First-principles data

PBEsol predicts that hexagonal ordered RbMgBr1.5I1.5 (#187) has an electron effective mass m* of 0.29 mₑ.
WC gives monoclinic MgSiO3 (#12) an electron effective mass m* of 0.38 mₑ.
PBEsol gives cubic Sr2NiWO6 (remark: doubtful) an electron effective mass m* of 0.65 mₑ.
PBE+D3(BJ) gives orthorhombic Sn3MgO4 (#38) an electron effective mass m* of 0.32 mₑ.
PBE predicts that a two-dimensional structure of monoclinic SnBiSbTe4 (#12) (1-layer-thick film) has an electron effective mass m* of 0.11 mₑ.
r²SCAN predicts that monoclinic In4Ga3BAl2Sb10 (#5) has an electron effective mass m* of 0.03 mₑ.
PBE predicts that tetragonal Al4As3PO16 (#82) has an electron effective mass m* of 0.64 mₑ.
PBEsol gives a two-dimensional structure of monoclinic ordered WS1.5Se0.5 (#8) (N = 2 layers) (remark: doubtful) an electron effective mass m* of 0.50 mₑ.
PBEsol predicts that In2Ga4AsP5 (Cm) has an electron effective mass m* of 0.09 mₑ.
LDA predicts that In2SeS (R3m) has an electron effective mass m* of 0.07 mₑ.
PBEsol predicts that Sc6AlInN8 (Pmm2) has an electron effective mass m* of 0.23 mₑ.
LDA gives hexagonal MoSSe (#186) an electron effective mass m* of 0.53 mₑ.
PBE predicts that cubic ordered In0.75Ga0.25P (#215) has an electron effective mass m* of 0.05 mₑ.
vdW-DF-cx predicts that a two-dimensional structure of orthorhombic ordered InCl0.5Br0.5 (#38) (1-layer-thick film) has an electron effective mass m* of 0.34 mₑ.
PBE gives Cu3AgCl4 (P-43m) an electron effective mass m* of 0.21 mₑ.
PBEsol gives tetragonal ordered In0.8Al0.2P0.4As0.6 (#119) an electron effective mass m* of 0.03 mₑ.
WC gives BiNbO4 (I41/amd) an electron effective mass m* of 0.48 mₑ.
r²SCAN predicts that triclinic ordered Mg0.75Zn0.25SiN2 (#1) has an electron effective mass m* of 0.36 mₑ.
PBE gives monoclinic ordered Ga0.375Al0.625As (#8) an electron effective mass m* of 0.07 mₑ.
PBE predicts that monoclinic ordered Ga0.5Al0.5As0.5Sb0.5 (#8) has an electron effective mass m* of 0.05 mₑ.
r2SCAN+D3(BJ) gives a two-dimensional structure of tetragonal AuBr (#138) (N = 4 layers) an electron effective mass m* of 0.68 mₑ.
SCAN predicts that Hf2MoWO10 (Cm) (remark: doubtful) has an electron effective mass m* of 1.22 mₑ.
r2SCAN+D3(BJ) predicts that a two-dimensional structure of monoclinic ordered W0.5Mo0.5S1.5Se0.5 (#8) (1-layer-thick film) has an electron effective mass m* of 0.40 mₑ.
PBE predicts that tetragonal SrAg2O2 (#141) has an electron effective mass m* of 0.89 mₑ.